Computed values

r²SCAN gives the (110) surface of Ru2NiCu (P4/mmm) (3.6 Å film) a computed band gap of 0.00 eV.
GGA-PBEsol gives the (110) surface of In2SnSe (I-42d) (4.5 Å film) a computed band gap of 1.13 eV.
DFT-LDA gives Sn2BaCs2S4(010) surface (#12) (t_film = 6.2 Å) a computed band gap of 1.61 eV.
PBEsol+DMFT predicts that GaMn2W(110) surface (#225) (t_film = 4.1 Å) has a computed band gap of 0.00 eV.
HSE gives Sn2AgSb(11-20) surface (#166) (t_film = 8.4 Å) a computed band gap of 0.00 eV.
rMS-RPBEl predicts that the (001) surface of Fe2Pt2PdNi2 (C2/m) (11.7 Å film) has a computed band gap of 0.00 eV.
r²SCAN gives the (010) surface of C54 TiGe2 (Fddd) (10.7 Å film) a computed band gap of 0.00 eV. Measurements on bulk TiGe2 (Fddd) find a band gap of 0 eV (metallic, no gap).
HISS gives MgBa2O3(001) surface (#15) (t_film = 12.5 Å) a computed band gap of 4.38 eV.
v2-sregTM predicts that Mo2WTa(110) surface (#123) (t_film = 9.0 Å) has a computed band gap of 0.00 eV.
GGA-PBEsol gives CdZnMg4O6 (#5) a computed band gap of 1.94 eV.
mTASK gives Sr2OPo (P4/nmm) a computed band gap of 3.61 eV.
GGA-PBEsol predicts that AgFeY3(010) surface (#11) (t_film = 5.7 Å) has a computed band gap of 0.00 eV.
HSE gives RuMo8(110) surface (#139) (t_film = 19.8 Å) a computed band gap of 0.00 eV.
HSE predicts that Tl3Na2Br5 (#12) has a computed band gap of 3.49 eV.
r²SCAN gives ordered Mg0.75Zn0.25Se0.25S0.5Te0.25 (#25) a computed band gap of 1.90 eV.
HSE predicts that a (10-10) film of MgRh2 (about 13 Å thick) has a computed band gap of 0.00 eV.
HSE gives CrW4Nb2Ta (#12) a computed band gap of 0.00 eV.
HSEsol predicts that HgSr2AsSb (#36) has a computed band gap of 0.38 eV.
HISS predicts that LaPdAgSn2 (P4/nmm) has a computed band gap of 0.00 eV.
r2SCAN+SOC predicts that ordered Mg0.75Zn0.25LaSn (#12) has a computed band gap of 0.00 eV.
HSE gives TiMgO3 (#2) a computed band gap of 5.33 eV. Experimentally, TiMgO3 (geikielite, R-3) has a band gap of 3.7 eV.
HSE12+SOC predicts that YLa2Sb2(100) surface (#127) (t_film = 12.5 Å) has a computed band gap of 0.00 eV.
HISS gives the (110) surface of AuAlS2 (P2/c) (12.6 Å film) a computed band gap of 1.96 eV.
GGA-PBEsol predicts that ZrPtSi2 (Cmcm) has a computed band gap of 0.00 eV.
r2SCAN+SOC predicts that PdRh3(110) surface (#123) (t_film = 7.6 Å) has a computed band gap of 0.00 eV.
SCAN+rVV10 gives Ti2Te3Se3 (Pm) a computed band gap of 0.00 eV.
HSE gives CuRu4Zr5(110) surface (#123) (t_film = 9.1 Å) a computed band gap of 0.00 eV.
MS1 gives a (110) thin film of PdPt8 (around 12 Å thick, {100} surface in the parent cubic setting, substitutional Ir on the outermost Pt sites) a computed band gap of 0.00 eV.
HSEsol gives AlRu4Ta2Ti(110) surface (#123) (t_film = 8.7 Å) a computed band gap of 0.00 eV.
HSE06+D3(BJ) gives Bi2Te2Se (#12) a computed band gap of 0.72 eV. In the lab, Bi2Te2Se (R-3m) shows a band gap of 0.3 eV (n-type).
r2SCAN+D3(BJ)-ATM predicts that IrLi4O4 (#87) (remark: not the ground state) has a computed band gap of 1.10 eV.
HISS predicts that V3Cr2Ru (P4/mmm) has a computed band gap of 0.00 eV.